[r2SCAN] IrMg4Y9 (P6_3/mmc): magnetic moment per atom = 0.08 Bohr magnetons per atom
[r2SCAN] Rh4Sc11 (Fm-3m): hydrostatic bulk modulus = 93.0 GPa